Calculated properties

PdSbTe [P213] | r2SCAN | intrinsic resistivity at 300 K: 29 μΩ-cm
TaTe3 [Cmcm] | r2SCAN | intrinsic resistivity at 300 K: 60 μΩ-cm
CuIr2Ca2 [Immm] | r2SCAN | intrinsic resistivity at 300 K: 10 μΩ-cm
ZrScN2 [R-3m] | r2SCAN | intrinsic resistivity at 300 K: 13 μΩ-cm
Zn2EuAs2 [P-3m1] | PBEsol | intrinsic resistivity at 300 K: 36 μΩ-cm
L12 Ni3Pt [Pm-3m] | PBEsol | intrinsic resistivity at 300 K: 4 μΩ-cm
EuGe3 [P63/mmc] | PBEsol | intrinsic resistivity at 300 K: 36 μΩ-cm
TiAs [P63/mmc] | r2SCAN | intrinsic resistivity at 300 K: 37 μΩ-cm
ε-ZrH2 [I4/mmm] | r2SCAN | intrinsic resistivity at 300 K: 15 μΩ-cm
Co2LaGeP [I4mm] | PBEsol | intrinsic resistivity at 300 K: 27 μΩ-cm
GaZr2Ge3 [Amm2] | r2SCAN | intrinsic resistivity at 300 K: 21 μΩ-cm
PtBaGe [P213] | PBEsol + SOC | intrinsic resistivity at 300 K: 45 μΩ-cm
Ti7TaC8 [Fm-3m] | r2SCAN | intrinsic resistivity at 300 K: 13 μΩ-cm